DFT results

Formula  Space group  System  Method  Result
LaZn$_{4}$In  Cmmm  -  r2SCAN  density of states within about 0.2 eV of the Fermi energy 0.303 states/eV per atom; ħω_p (directional average) 4.477 eV; (ρλ)_avg over directions 18.43 10⁻¹⁶ Ω m²
PdAu$_{2}$Zn$_{2}$  R$\bar{3}$m  under 6 GPa pressure  HSE06  density of states within about 0.2 eV of the Fermi energy 0.186 states/eV per atom
Hf$_{3}$TaC$_{4}$  P4/mmm  -  SCAN  density of states within about 0.2 eV of the Fermi energy 0.178 states/eV per atom
HfNbPtS$_{6}$  P3m1  -  HSE06  density of states within about 0.2 eV of the Fermi energy 0.184 states/eV per atom
ZrAu$_{2}$Zn  Fm$\bar{3}$m  -  rSCAN  density of states within about 0.2 eV of the Fermi energy 0.386 states/eV per atom; mean Fermi velocity ⟨v$_{F}$⟩ 7.074 10⁵ m/s
Zr$_{3}$Ti$_{3}$Al$_{2}$Si  P$\bar{6}$2m  -  LDA  density of states within about 0.2 eV of the Fermi energy 1.261 states/eV per atom
Mo$_{2}$Ru$_{3}$  I4/mmm  -  PBEsol  density of states within about 0.2 eV of the Fermi energy 1.246 states/eV per atom; ħω_p (directional average) 4.206 eV; in-plane Drude plasma frequency 4.210 eV; Drude plasma frequency for light polarized along c 4.197 eV; (ρλ)_avg over directions 9.000 10⁻¹⁶ Ω m²; resistivity–mean free path product in the basal plane 8.717 10⁻¹⁶ Ω m²
Ta3W2V  P4/mmm  -  WC  density of states within about 0.2 eV of the Fermi energy 1.039 states/eV per atom